Computed values

Compound & Symmetry & Theory & Remark & Result \\
\hline
monoclinic Cr1 S1 Se1 Zn1 & Cm, no. 8 & GGA-PBE & not the ground state & volume 21.8 Å³/atom \\
berlinite (aluminium phosphate) & P3$_{1}$21, no. 152 & PBE0@PBE & - & theoretical smallest direct gap 8.604 eV \\
SnSi5N8 & R-3m & PET-OMat-S (machine-learned potential) & without LO-TO splitting & highest zone-center phonon frequency 881 cm-1 \\
SiZrCrN3 & P3m1 & HSE & - & theoretical band gap 0.00 eV \\